First-principles data

We ran HSE06+D3(BJ) on triclinic C5H5BrNO4Re in P-1, No. 2 (under an applied pressure of 1 GPa) and found that its calculated band gap is 4.1 eV. When LaCrC2 in Amm2 (at 8 GPa) is calculated with OFR2, the net moment is 0.4 μB/atom.